According to HSE06, Li_Ga in GaP (-1 charge state, S = 1/2, near-C3v symmetry) has a net spin on all the Ga atoms of 0.05 electrons, a net spin on all the Li atoms of 0.06 electrons and a net spin on all the P atoms of 0.89 electrons. At the HSE06 ΔSCF on r²SCAN geometries level, an O atom (neighbours Zn at 1.91 Å (which has 4 O), Zn at 1.93 Å (4 O), In at 2.12 Å (4 O); 2.85 Å from the defect) at an O vacancy holding two H (charge 0; as two H on metals; the missing O was bonded to 2 In, 1 Ga and 1 Zn; nearest metals Zn at 2.1 Å, Ga at 2.1 Å, In at 2.2 Å, In at 2.3 Å and In at 3.4 Å) in a-InGaZnO (In:Ga:Zn = 5:1:3) (remark: not checked against measurements; a learned potential made the glass) shows a core-level O 1s binding-energy shift (relative to its element's mean in the defect-free film) of -0.82 eV. At the r²SCAN+rVV10 level, the reaction W-O + HBr → W-Br + H-O of one molecule with one W-O bond in amorphous WO3 network (chosen W–O bond of 1.69 Å (attacked W: 5 O neighbours, leaving O: 1 W neighbours)) (remark: this method missed its lab check on reaction energies; a learned potential made the glass; its cells are open ones, with large voids; the search is unsure in glasses with a metal; the attacked bond doesn't fully break) shows a reaction energy (from the free gas and the empty glass, negative if favourable) of -0.25 eV. At the HSE06 on r²SCAN geometries level, a Zn atom (bonded to 4 O at 1.89 to 2.04 Å) in amorphous In-Ga-Zn oxide (In:Ga:Zn = 2:1:3) (defect-free, quenched sample 3) (remark: such values missed their lab check; a learned potential made the glass) shows a quadrupole coupling C_Q of ⁶⁷Zn of 21.2 MHz. According to harmonic transition-state theory on RPBE//rev-vdW-DF2, CH3C(O)2CHC(CH3)O* → acac* + O* on the Pt(111) surface (acac: acetylacetonate) has a log10 of the forward rate constant in s⁻¹ (200 °C) of 5.4, a log10 of the forward rate constant in s⁻¹ (300 °C) of 6.8, a log10 of the forward rate constant in s⁻¹ (400 °C) of 7.8 and a log10 of the backward rate constant in s⁻¹ (300 °C, per site at unit coverages) of 5.7. At the LDA level, an anatase-phase TiO2/GeO2 superlattice with (001) interfaces (alternating 5 and 1 cation planes, zero stress) (remark: not checked against measurements) shows an energy relative to 0.833 anatase TiO2 + 0.167 rutile GeO2 of 66.6 meV per formula unit. According to optB86b-vdW on r²SCAN geometries, Nb migration by the vacancy mechanism in Ti2CN (space group I41/amd) (an ordered alloy, on Ti's site, paired with a vacancy of Ti) (remark: the same calculation in r2SCAN missed its lab check; diffusion in real samples may be far faster) has an activation energy of diffusion with equilibrium vacancies (against bulk Ti) of 10.28 eV. According to RPBE//rev-vdW-DF2, SiCl2N(CH3)2/HfSi(210) (Si termination, lattice parameters b < c < a) (remark: the same calculation in rev-vdW-DF2 missed its lab check; some starts fell apart, so it may be short-lived) has a formation energy (against CH4(g), NH3(g), SiH4(g), HCl(g) and H2(g)) of -0.09 eV. According to RPBE//r²SCAN+rVV10, the removal of one surface atom as AlF3(g) on AlN(0001) with 3 F per 4 outermost Al atoms, after adsorbing 6.0 HF per nm² (1.00 nm² surface cell) (remark: not checked against measurements; a rebuilt layer, which a real surface needn't reach; an upper bound; the polar slab has an unscreened field) has a removal energy (at the easiest site found, with any ligands taken from the surface) of 1.58 eV. According to HSE06 on r²SCAN+rVV10 geometries, zinc blende GaN with Cr on 4.17% of the cation sites (stress-free, one quasi-random Ga46Cr2N48 cell) (remark: this method missed its lab check) has a theoretical band gap (counting any defect levels) of 1.67 eV. At the RPBE level, Si3N4 (space group P31c) (α-Si3N4-type structure, pulled along [10-10], all other stress components zero) (remark: not checked against measurements) shows an engineering tensile strain at the peak stress of 16.9 %. According to r²SCAN+rVV10, the reaction O-H* + Co(iPr-amd)2 → O-Co(iPr-amd)* + HiPr-amd (first ligand exchange; iPr-amd = N,N'-diisopropylacetamidinato) on α-cristobalite SiO2(101) with single silanols (one OH per surface Si) at 4.9 per nm² (1.63 nm² surface cell) (remark: not checked against measurements) has a reaction energy (from the separated reactants to the separated products) of -0.52 eV, a reaction energy (from the separated reactants to the adsorbed products, before desorption) of -1.96 eV and a desorption energy of the gaseous product of 1.44 eV.